Ti2VS2Se4 in P3m1, +0.75% [1-100] uniaxial strain; LDA; DOS within ~0.2 eV of EF: 0.405 states/eV per atom; spin polarization near the Fermi level: 11.15 %; largest local magnetic moment (spin contribution): 0.866 μB
magnesium lanthanum oxide MgLa2O4 in I4/mmm, +0.8% (001) biaxial strain; GGA-PBEsol (remark: doubtful); mh* (harmonic average over directions): 1.752 m_e
MgHfSi2O7 in C2, -3% [010] uniaxial strain; MACE-MPA-0 (machine-learned potential); strain-induced change in total energy: 5.311 meV per atom; applied uniaxial stress (σ > 0 for tension): -4.766 GPa
calcite-type zinc carbonate, under an applied pressure of 10 GPa; GGA-PBE; average electron effective mass: 0.71 m_e
ordered Cd0.25Zn0.75Se in Pmm2; GLLB-SC; mh* (harmonic average over directions): 0.258 m_e
CdIn2S4 in Aem2; GGA-PBEsol; formation energy from the elements: -0.59 eV per atom
NbCuCo2 intermetallic in P4/mmm; WC (remark: doubtful: it includes the strain energy of another functional's geometry); formation energy from the elements: -0.09 eV per atom
ordered Sn0.5Si0.5O2 in Cmmm, +0.75% (010) biaxial strain; PBE0@PBE; theoretical band-gap energy: 4.56 eV